Calculations on TaW$_{7}$ [Pm$\bar{3}$] with r²SCAN yield a formation energy of 0.12 eV/atom.
Calculations on CsHO [Pnma] with r²SCAN yield a formation energy of -1.41 eV/atom. In the lab, CsHO (II) shows a formation enthalpy of -407 kJ/mol.
With TPSS, we obtain for thortveitite-type Lu$_{2}$Si$_{2}$O$_{7}$ (remark: doubtful: it includes the strain energy of another functional's geometry) a formation energy of -3.30 eV/atom.
With rev-vdW-DF2, we obtain for In$_{2}$Al$_{3}$GaSe$_{6}$ [Cm] a formation energy of -0.61 eV/atom.
Calculations on Mg$_{3}$ZnCd$_{2}$Se$_{3}$Te$_{3}$ [Cm] with PBEsol+D3 yield a formation energy of -0.71 eV/atom.
With GGA-PBEsol, we obtain for Rh$_{4}$CuNiAl$_{6}$ [C2/m] a formation energy of -0.85 eV/atom.
With LDA, we obtain for Hf$_{2}$Zn [I4/mmm] (remark: doubtful: it includes the strain energy of another functional's geometry) a formation energy of -0.15 eV/atom.
With PET-OMat-S (machine-learned potential), we obtain for ordered Ba$_{0.75}$Ca$_{0.25}$MgPH [I4mm] a formation energy of -0.79 eV/atom.